RPBE at r²SCAN's lattice predicts that N on As's site next to O on As's site in zinc-blende GaAs (F-43m) (charge +1, Cs symmetry) has a d$_{min}$(N–Ga) at the defect (64-atom host supercell, 1 k-point) of 1.986 Å and an average distance between the defect O and its 3 neighbouring Ga atoms in a supercell of 64 lattice sites sampled at a single k-point of 2.033 Å.